HSE06 run on HfTaNbCu [F-43m] finished: lowest ω_opt(Γ) (< 0 if imaginary) = 133.6 cm⁻¹